TS for the homogeneous vapor-phase exchange of ligands that converts AlF3 and SiH2Cl2 into AlClF2 and SiH2ClF, singlet path by ωB97X-D3(BJ) → Al-F distance (breaking bond) 1.79 Å, Al-F Mayer bond order (breaking bond) 0.62, Si-Cl distance (breaking bond) 2.45 Å, Si-Cl Mayer bond order (breaking bond) 0.55, Al-Cl distance (forming bond) 2.19 Å, Al-Cl Mayer bond order (forming bond) 0.80